Simulation summary

According to r²SCAN+U, La$_{4}$CuMn$_{3}$O$_{12}$ in P$\bar{1}$ has an elastic constant C$_{45}$ of -0.3 GPa, an elastic constant C$_{46}$ of -2.3 GPa and an elastic constant C$_{56}$ of 0.7 GPa.